DFT results

protactinium diphosphide (PaP$_2$) (P4/nmm), yttrium on the protactinium site ($\mathrm{Y_{Pa}}$), 1 in 8 by PBEsol => substitution energy E$_{sub}$ 0.09 eV
Cs$_2$PdH$_2$ (I4/mmm), barium on the cesium site ($\mathrm{Ba_{Cs}}$), 1 in 10 by optB88-vdW (remark: doubtful: it includes the strain energy of another functional's geometry) => substitution energy E$_{sub}$ -0.30 eV
V$_2$W$_3$N$_5$ (P$\bar{6}$m2), tin on the vanadium site ($\mathrm{Sn_{V}}$), 1 in 8 by PBEsol (remark: doubtful: the cells may differ in a second way, such as a distortion that only some of them made, so their differences needn't come from the stated change) => substitution energy E$_{sub}$ 5.82 eV
MgZrCo$_4$ (F$\bar{4}$3m), aluminum on the magnesium site ($\mathrm{Al_{Mg}}$), 1 in 4 by SevenNet-0 (machine-learned potential) => substitution energy E$_{sub}$ -0.79 eV
HfPd$_3$Ga$_2$ (P$\bar{3}$m1), copper on the palladium site ($\mathrm{Cu_{Pd}}$) (next to 7 Ga, 1 Hf and 6 Pd), 1 in 18 by PET-MAD-S 1.6 (machine-learned potential) => substitution energy E$_{sub}$ 1.19 eV
BaB$_2$VO$_6$ (R$\bar{3}$), beryllium on the boron site ($\mathrm{Be_{B}}$), 1 in 8 by r²SCAN+rVV10 => substitution energy E$_{sub}$ 0.82 eV
Rb$_2$MgCdF$_6$ (P4/mmm), bismuth on the cadmium site ($\mathrm{Bi_{Cd}}$), 1 in 4 by PBEsol => substitution energy E$_{sub}$ 2.53 eV
D019 WIr$_3$ (P6$_3$/mmc), platinum on the tungsten site ($\mathrm{Pt_{W}}$), 1 in 6 by MACE-MPA-0 (machine-learned potential) => substitution energy E$_{sub}$ 1.78 eV
cubic BaMoO$_3$, cesium on the barium site ($\mathrm{Cs_{Ba}}$), 1 in 8 by PBEsol (remark: doubtful) => substitution energy E$_{sub}$ 2.68 eV
Cu$_4$Sn$_3$Bi (Pmm2), lead on the bismuth site ($\mathrm{Pb_{Bi}}$), 1 in 4 by LDA (remark: doubtful: it includes the strain energy of another functional's geometry) => substitution energy E$_{sub}$ -0.04 eV
Sr$_3$Pd (Cmcm), hafnium on the strontium site ($\mathrm{Hf_{Sr}}$) (14-fold site), 1 in 18 by optB88-vdW (remark: doubtful: it includes the strain energy of another functional's geometry) => substitution energy E$_{sub}$ 1.76 eV
CaNi$_5$Al$_7$ (C2), silicon on the aluminum site ($\mathrm{Si_{Al}}$) (next to 6 Al and 4 Ni), 1 in 14 by PBEsol => substitution energy E$_{sub}$ -0.28 eV
HfSn$_3$S$_7$Te (P3m1), indium on the hafnium site ($\mathrm{In_{Hf}}$), 1 in 4 by optB86b-vdW (remark: doubtful: it includes the strain energy of another functional's geometry) => substitution energy E$_{sub}$ 4.20 eV
BeAg2SiS4 (I-4), Ge dopant on a Si site (Ge_{Si}), 1 in 5 by PBEsol => substitution energy E$_{sub}$ 0.95 eV
Ni$_3$In$_2$Se$_2$ shandite, iron on the nickel site ($\mathrm{Fe_{Ni}}$), 1 in 12 by HSE06 (remark: doubtful: the cells may be in different spin or electronic states, so their differences needn't come from the stated change) => substitution energy E$_{sub}$ 0.08 eV
delafossite silver aluminate (R$\bar{3}$m), arsenic on the aluminum site ($\mathrm{As_{Al}}$), 1 in 16 by r²SCAN+rVV10 => substitution energy E$_{sub}$ 7.32 eV